Q: What does DFT (r2SCAN) give for CoIr2 [P-3m1]?
A: The volumetric mass density is 18.49 g/cm^3, the formation energy ΔE_cp relative to the most competing phases is 39 meV atom⁻¹, the cohesive energy per atom is 6.29 eV/atom and the DOS at E_F is 0.97 per eV per atom.

Q: What does DFT (r2SCAN) give for Sr2CoAlO5 [Ima2]?
A: The volumetric mass density is 4.86 g/cm^3, the formation energy ΔE_cp relative to the most competing phases is 37 meV atom⁻¹ and the cohesive energy per atom is 5.56 eV/atom.

Task: estimate the DFT (r2SCAN) result for Sr2LuGaSe5 [Cmc21].
Answer: volumetric mass density 5.62 g/cm^3, formation energy ΔE_cp relative to the most competing phases 13 meV atom⁻¹ and cohesive energy per atom 4.45 eV/atom

Q: What does DFT (r2SCAN) give for Mg3HfBe2B26 [P-1]?
A: The volumetric mass density is 3.43 g/cm^3, the formation energy ΔE_cp relative to the most competing phases is 94 meV atom⁻¹ and the cohesive energy per atom is 5.77 eV/atom.